When Cu9Cd2Ge in P4/mmm, No. 123 is calculated with WC, the E_form is 0.05 eV atom⁻¹.